O vacancy with added F near the interface of SiO2 on the polar faces of 4H-SiC (model 3), 0.8 Å into the amorphous SiO2 from interface 1, the Si face, (0001), of 4H-SiC against SiO2 | TASK (remark: one site in one model; shallow levels aren't counted; the passivant doesn't stay bonded at the defect; its depth differs with its charge) | stable charge with the Fermi level at the VBM of 4H-SiC: 1 e | stable charge with the Fermi level at the CBM of 4H-SiC: -1 e